We ran r2SCAN on trigonal LiCuIBr (space group P3m1) and found that its electron effective mass m* is 0.25 m_e.